Simulation summary

crystal  symmetry  functional  cell volume per atom [Å³ per atom]
Al$_3$PAs$_2$  I-4m2, tetragonal  PET-OMAD-S (machine-learned potential)  22.0